DFT results

1. S₅SeSn₂V (space group #8), sheet, 2L: HSE06+D3(BJ) largest spin moment on one atom 1.163 μB
2. Br₄CrLi (space group #10): r2SCAN+rVV10 largest spin moment on one atom 2.962 μB
3. Ag₂Bi₂O₂SSe (space group #99), P-on-S substitution, on 1 of 4 sublattice sites: r2SCAN+D3(BJ)-ATM largest spin moment on one atom 0.279 μB
4. Co₂O₇P₂ (space group #14): r2SCAN+rVV10 (remark: not the ground state) largest spin moment on one atom 2.655 μB
5. ClMnO₃Sr₂ (space group #129), (100) surface plane, 5.8 Å thick layer: HISS largest spin moment on one atom 3.494 μB
6. double perovskite Ca₂O₆OsSc: r²SCAN (remark: not the ground state; doubtful: two programs disagree under PBEsol) largest spin moment on one atom 1.382 μB
7. AgCl₆Li₂Mn (space group #1): GGA-PBEsol largest spin moment on one atom 3.628 μB
8. AgCNO (space group #11), Ge-on-O substitution, on 1 of 8 sublattice sites: RS-DDH (remark: doubtful: the result may have an error that comes from the set-up or the analysis) largest spin moment on one atom 0.228 μB
9. AgFeI4 (space group I-4): HSE06 (remark: not the ground state) largest spin moment on one atom 3.803 μB
10. orthorhombic CuGeO₃: r²SCAN (remark: not the ground state) largest spin moment on one atom 0.714 μB
11. Cr₅CsS₈ (space group #12): SOGGA (remark: not the ground state) largest spin moment on one atom 2.928 μB
12. S₄Se₄Sn₃V (space group #10): HSE06+D3(BJ) largest spin moment on one atom 1.382 μB
13. Gd₂Ge₂O₇ (space group #12), (110) surface plane, 16.6 Å thick layer: r²SCAN largest spin moment on one atom 6.752 μB
14. AuCuF₅ (space group #15): r2SCAN+rVV10 largest spin moment on one atom 0.772 μB
15. F₈Fe₂Hf (space group #121), (110) surface plane, 7.0 Å thick layer: HISS largest spin moment on one atom 3.575 μB
16. CaF₈LiU (space group #82): SOGGA largest spin moment on one atom 1.015 μB